First-principles data

We ran optB88-vdW on Ti$_2$AlC MAX phase [P6$_3$/mmc] and found that its cell volume per atom is 14 Å3/atom. When ordered Ir$_2$Si$_{0.5}$Ge$_{0.5}$ [Pmn2$_1$] is calculated with PET-OMat-S (machine-learned potential), the cell volume per atom is 14 Å3/atom.